Calculated properties

According to PBEsol+D3(BJ), Bi2CuK4Cs (R-3m, #166) has a formation energy referenced to the R-3m phases of Cs5CuBi2 and K5CuBi2 of -9.348 meV per atom.